Simulation summary

- amorphous In-Ga-Zn oxide (In:Ga:Zn = 1:1:2), In atom (with a share of the trapped electrons; neighbours O at 2.13, 2.18, 2.31, 2.39 and 2.46 Å; nearest metal Zn at 2.77 Å; 3.63 Å from the defect) at interstitial H (charge -1; as a hydroxyl; nearest metals Zn at 2.4 Å, Zn at 2.4 Å, Zn at 2.5 Å, Zn at 2.8 Å and In at 2.9 Å): r2SCAN (remark: a learned potential made the glass; it may ionize in a larger cell; metals trap two of the electrons, and in HSE06 such forms are almost never as stable as charge +1; includes a lasting rearrangement of the glass) gain of s electrons in the atom's sphere (relative to the same atom without the defect) 0.11